Simulation summary

lanthanum oxyselenide (P-3m1), +2.25% [0001] uniaxial strain | PBEsol (remark: without LO-TO splitting) | highest phonon wavenumber at q = 0 (without LO–TO splitting) 372 1/cm
Ni<sub>2</sub>AgSi (nickel silver silicide) (Fm-3m) | PBEsol | density of states within about 0.2 eV of the Fermi energy 0.535 states/eV per atom | mean carrier speed at the Fermi energy 6.141 10⁵ m/s
TaRhCoAl (P4mm) | PBEsol | orientation-averaged ρλ product 9.037 10⁻¹⁶ Ω m² | (ρλ)_ab 8.952 10⁻¹⁶ Ω m² | ρ<sub>0λ</sub> along c 9.210 10⁻¹⁶ Ω m² | ν<sub>H</sub> 0.300 | polycrystalline longitudinal sound velocity 5.644 km s⁻¹ | isotropic aggregate V<sub>S</sub> 3.018 km s⁻¹
cubic zinc sulfide, +1% (001) biaxial strain | AM05 | calculated smallest direct gap 2.121 eV; vs observed: unstrained ZnS (zincblende, F-43m): band gap 3.8 eV (direct)
silica (I4<sub>1</sub>/amd) | SCAN | calculated E<sub>g</sub> 7.0 eV; vs observed: SiO2 (phase not stated): band gap 9.0 eV (300 K)
NaInSe<sub>2</sub> (sodium indium selenide) (I4/mcm) | LDA | calculated E<sub>g</sub> 1.2 eV
HfMoTi<sub>2</sub>N<sub>4</sub> (hafnium molybdenum titanium nitride) (P4mm) | r2SCAN | mean atomic volume 10 Å3/atom
B2 RuTi (Pm-3m) | r2SCAN | c<sub>44</sub> 93.74 GPa | polarization-averaged intraband plasma energy 4.712 eV | orientation-averaged ρλ product 16.57 10⁻¹⁶ Ω m² | ν<sub>H</sub> 0.279 | polycrystalline longitudinal sound velocity 6.737 km s⁻¹ | isotropic aggregate V<sub>S</sub> 3.731 km s⁻¹
D022 titanium trialuminide, +0.8% [001] uniaxial strain | PBEsol | mean strain normal to the load axis -0.119 %
RuCu2Al (F-43m) | r2SCAN | bulk resistivity at room temperature 8 μΩ·cm
ordered Zr<sub>0.5</sub>Hf<sub>0.5</sub>C (P-6m2) | PBEsol | minimum optical phonon frequency ω<sub>min</sub> at the Γ point (imaginary modes negative) 189.8 1/cm
ordered Mg<sub>0.5</sub>Zn<sub>0.5</sub>Al<sub>2</sub>O<sub>4</sub> (F-43m) | PBEsol | polycrystalline shear modulus in the Voigt-Reuss-Hill approximation 101.6 GPa | aggregate Young's modulus Y (VRH) 260.1 GPa | highest zone-center phonon frequency of the computed cell 750.2 1/cm | MgAl<sub>2</sub>O<sub>4</sub>–ZnAl<sub>2</sub>O<sub>4</sub> mixing energy (Fd-3m endmembers as reference) -1.772 meV/atom | ν<sub>H</sub> 0.280 | polycrystalline longitudinal sound velocity 9.041 km s⁻¹
B2 IrAl | r2SCAN | mean carrier speed at the Fermi energy 4.228 10⁵ m/s | polarization-averaged intraband plasma energy 4.330 eV | orientation-averaged ρλ product 24.37 10⁻¹⁶ Ω m²
MgHg<sub>2</sub>S<sub>3</sub> (magnesium mercury sulfide) (I-4m2) | HSE06@PBE | calculated E<sub>g</sub> 1.5 eV
zinc aluminate spinel (Fd-3m) | PW91 | calculated E<sub>g</sub> 4.1 eV
α-diplatinum silicide, at 2 GPa | PBEsol | a-axis lattice constant 3.922 Å | c 5.915 Å | mass density 15.27 g cm⁻³ | average nearest-neighbor distance 2.456 Å | minimum distance from Si to its nearest neighbors 2.456 Å | longest Si bond length in the first coordination shell 2.456 Å; vs observed: Pt2Si (I4/mmm) at ambient pressure: density 16.268 g/cm³ (X-ray); Pt2Si (tetragonal, I4/mmm) at ambient pressure: a = 3.93, c = 5.91 Å
SrCd<sub>2</sub>Ga<sub>2</sub> intermetallic (I4/mmm) | PBEsol | formation energy per atom -0.4 eV per atom
2H-silicon, +1.5% (10-10) biaxial strain | GW (G0W0 from PBE) | calculated smallest direct gap 1.579 eV; vs observed: unstrained Si (phase not stated): smallest direct gap 3.4 eV (4.2 K, at the Γ point)
WVN (tungsten vanadium nitride) (P4/nmm) | PBEsol | (ρλ)_ab 5.848 10⁻¹⁶ Ω m² | ρ<sub>0λ</sub> along c 48.74 10⁻¹⁶ Ω m² | ν<sub>H</sub> 0.287 | polycrystalline longitudinal sound velocity 6.538 km s⁻¹ | isotropic aggregate V<sub>S</sub> 3.575 km s⁻¹ | Debye temperature from elastic wave velocities 535.8 K
NaCl-type scandium arsenide | PBEsol | density of states within about 0.2 eV of the Fermi energy 0.138 states/eV per atom | polycrystalline shear modulus in the Voigt-Reuss-Hill approximation 57.75 GPa | aggregate Young's modulus Y (VRH) 143.6 GPa | c<sub>11</sub> 214.7 GPa | c<sub>12</sub> 32.25 GPa | c<sub>44</sub> 42.17 GPa
aluminum, +0.75% (001) biaxial strain | PBEsol (remark: doubtful: the k-mesh, or the interpolation on it, may be too coarse) | ΔE vs. the undeformed cell 1.350 meV/atom | mean in-plane normal stress in the tension-positive convention 1.547 GPa
rocksalt barium telluride, -2% (001) biaxial strain | PBEsol | mass density 5.439 g cm⁻³ | average nearest-neighbor distance 3.404 Å | minimum distance from Ba to its nearest neighbors 3.404 Å | longest Ba bond length in the first coordination shell 3.489 Å | out-of-plane strain ε<sub>⊥</sub> for the (001) orientation 0.436 %; vs observed: unstrained BaTe (Fm-3m): density 5.13 g/cm³ (298 K)
Zr2Ag (I4/mmm), +1.5% biaxial strain in the (001) plane | EAM (force field) (remark: doubtful: it relaxed to a cell whose proportions differ from the given one's by over 8%) | ΔE vs. the undeformed cell 0.443 meV/atom | mean in-plane normal stress in the tension-positive convention 0.212 GPa
VTaNb<sub>2</sub>C<sub>4</sub> (vanadium tantalum niobium carbide) (I-4m2) | PET-OMAD-S (machine-learned potential) | bulk modulus 288 GPa